First-principles data

crystal, system, functional, remark, log10 of the prefactor of the reaction from the adsorbed state in s⁻¹ (250 °C), log10 of the rate constant of the reaction from the adsorbed state in s⁻¹ (250 °C)
bare Ru(0001), "reaction HfCp(NMe2)3 → C11H22HfN3* + H* (by C-H scission; HfCp(NMe2)3 = (cyclopentadienyl)tris(dimethylamido)hafnium) at a full inhibitor layer of octylphosphonic acid (bound by OctPO3H2 → PC8H18O3* + ½ H2; 5.7 per nm²), less one molecule per cell,, 1.57 nm² cell, gas at 10 Pa", transition-state theory on r2SCAN+rVV10, "not checked against measurements; from a constrained structure, not a true saddle; the inhibitors move aside, over an unknown barrier; the reference layer relaxed to a lower form; with estimated vibrations", 8.4, -54.9
clean (100)-oriented TiN surface, "reaction [C2F3O2]* + Mo(CO)6 → [C2F3O2]Mo(CO)5* + CO at a full inhibitor layer of CF3COOH (bound by CF3COOH → C2O2F3* + ½ H2; 5.6 per nm²), lateral cell area 1.78 nm², under 10 Pa of gas", transition-state theory on r2SCAN+rVV10, "not checked against measurements; from a constrained structure, not a true saddle; with estimated vibrations", 10.6, -54.1